Simulation summary

Within SevenNet-l3i5 (machine-learned potential), MoAl2 (I41/amd) (at 2 GPa) is found to have a volume of 15.1 Å³ per atom.